Simulation summary

| Crystal | Space group | System | Method | Remark | Result |
|---|---|---|---|---|---|
| InSbO3 | R-3 | - | HSE06+D3(BJ) | doubtful | electron effective mass 1.27 m_e |
| Ga2S2Te | Cc, no. 9 | (010) surface plane, 6.9 Å thick | LDA | - | ionization potential 5.5 eV |
| ordered Mg1.5Cd0.5SnO3 | Pm, no. 6 | neutral magnesium-site vacancy (V_Mg) (site 1 of 3), 24-atom supercell | HSE06+D3 | - | theoretical largest gap near E_F 1.117 eV; theoretical HOMO-LUMO energy gap ΔE_HL 1.117 eV |
| Mg2NiO3 | P-3m1, no. 164 | (11-20) surface plane, 8.9 Å thick | MS-PBEl | doubtful: it includes the strain energy of another functional's geometry | γ_surf 2.1 J m-2 |
| AuPd2Zn3 | P4/mmm, no. 123 | - | PET-OMat-S (machine-learned potential) | - | modulus of rigidity (Hill average) 32.44 GPa; VRH-averaged elastic modulus E 89.62 GPa; elastic stiffness coefficient c11 164.4 GPa; elastic stiffness coefficient c12 99.20 GPa; elastic stiffness coefficient c13 117.4 GPa; elastic stiffness coefficient c33 136.1 GPa |
| Nb3AsSe3 | P63/m | Sb substituting for As, 1 in 4 | PET-OMAD-S (machine-learned potential) | - | energy of substitution 1.2 eV |
| As4BGa4Sb | R3m, no. 160 | (11-20) surface plane, 5.9 Å thick | BEEF-vdW | doubtful: it includes the strain energy of another functional's geometry | γ_surf 0.4 J m-2 |
| Au2InLa | P63/mmc, no. 194 | (10-10) surface plane, 12.5 Å thick | AM05 | - | theoretical bandgap 0.0 eV |
| Br2ClRb | P-1, no. 2 | iodine at the bromine position (I_Br) (4-fold site), 1 in every 12 substituted | r²SCAN | - | theoretical largest gap near E_F 2.376 eV; theoretical HOMO-LUMO energy gap ΔE_HL 2.376 eV |
| Al3Ge2PtY3 | P-62m, no. 189 | (10-10) surface plane, 18.0 Å thick | LDA | doubtful: it includes the strain energy of another functional's geometry | γ_surf 1.3 J m-2 |
| Ag2Ba2Mg | P4/mbm, no. 127 | calcium at the magnesium position (Ca_Mg), 1 in every 6 substituted | r2SCAN+SOC | - | electronic DOS in a window of about ±0.4 eV centered on the Fermi energy 0.690 states/eV per atom |
| Pd4Au4Bi | I4/mmm | (110) surface, 12.3 Å film | r2SCAN+SOC | - | electronic DOS in a window of about ±0.2 eV centered on the Fermi energy 0.374 states/eV per atom |
| RhZn4Zr5 | P4/mmm, no. 123 | (110) surface plane, 9.4 Å thick | BEEF-vdW | - | theoretical bandgap 0.0 eV |
| ZrTe2 | C2/m | (100) surface, 9.5 Å film | GGA-PBEsol | - | γ_surf 0.6 J m-2 |
| CaLa2Pt2 | P4/mbm, no. 127 | neutral platinum-site vacancy (V_Pt), 30-atom supercell, referenced to the pure elements | OFR2 | doubtful: it includes the strain energy of another functional's geometry | E_form 2.5 eV |
| Mg11NiSr | P-1, no. 2 | neutral nitrogen at an interstitial site (N_i), 26-atom supercell | r²SCAN | - | electronic DOS in a window of about ±0.4 eV centered on the Fermi energy 0.467 states/eV per atom |
| Sr6AlGaO2 | Fm-3m | - | HSE12 | - | theoretical bandgap 0.0 eV |
| Zr2TiGa2 | P4/mbm | - | GGA-PBEsol | - | electronic DOS in a window of about ±0.2 eV centered on the Fermi energy 1.094 states/eV per atom; spin polarization around the Fermi energy 1.41 %; highest spin moment of any atom 0.591 μB |
| Ba3Cu2O5 | Immm | - | WC | doubtful: it includes the strain energy of another functional's geometry | ΔE_f -2.0 eV per atom |
| CsIBr2 | R-3m | (11-20) surface, 12.8 Å film | r²SCAN | - | γ_surf 0.1 J m-2 |
| CCrNW | P3m1, no. 156 | (11-20) surface plane, 8.4 Å thick | r²SCAN | - | theoretical bandgap 0.0 eV |
| Ti3Nb2Al2C3 | R-3m | neutral Nb vacancy, 40-atom cell, from the pure elements | r2SCAN+SOC | doubtful: it includes the strain energy of another functional's geometry | E_form 4.8 eV |
| alpha-B2Mo | P6/mmm, no. 191 | potassium at the molybdenum position (K_Mo), 1 in every 8 substituted | rMS-RPBEl | - | energy of substitution 4.6 eV |
| Ag2Cu4Ni | I4mm, no. 107 | (100) surface plane, 5.5 Å thick | LDA | doubtful: it includes the strain energy of another functional's geometry | γ_surf 2.1 J m-2 |